Within DFT (r2SCAN), the (10-14) facet of CaLa3Rh8 (space group R3m, rhombohedral) is found to have a γ_surf of 1.61 J/m2.

AgAuSiSe3 (space group Cc, monoclinic) (temperature: 300) was studied in Boltzmann equation in r2SCAN+rVV10, where its lattice thermal conductivity (κxx + κyy + κzz)/3 at room temperature (r2SCAN, BTE) equals 0.68 W/m-K, its lattice contribution to the thermal conductivity along the least conducting axis at room temperature, calculated by solving the BTE with the r²SCAN functional equals 0.44 W/m-K, its ratio of κL in the most conductive direction to that in the least conductive at room temperature (Boltzmann transport, r²SCAN) equals 2.12, its mean ratio of phonon line width to phonon frequency at room temperature (DFT-BTE, r2SCAN) equals 4.58 % and its proportion of κL due to wave-like phonon tunnelling at room temperature (Boltzmann equation, r2SCAN) equals 18.70 %.

Within DFT (r2SCAN), BaSm2PdO5 (space group P4/mbm, tetragonal) is found to have a shear modulus μ of 65 GPa and an elastic modulus (E) of 169 GPa.

Within BSE on r2SCAN, Ag6SiO4(SO4) (space group I41/amd) is found to have a X-ray linear dichroism (XLD) at the oxygen K edge of 0.90 Mb and a BSE core-exciton binding energy of the first O K-edge peak of -0.9 eV.

Within hybrid DFT (HSE06), TlMg2SbO6 (space group R3, rhombohedral) is found to have a calculated band gap Eg of 3.16 eV.

Within hybrid DFT (HSE06), mercurous tungstate (space group P2_1/c, monoclinic) is found to have a formation energy of -1.35 eV/atom. As measured, Hg2WO4 (phase not stated) has a formation enthalpy of -958 kJ/mol (298 K).

Within hybrid DFT (HSE06), nitrosonium hexafluorophosphate (space group I2_13, cubic) is found to have a calculated Eg^dir of 4.75 eV.

Within DFT (r2SCAN), the (121) facet of Sc4SiTe3 (space group P2/c, monoclinic) is found to have a γ_surf of 0.54 J/m2.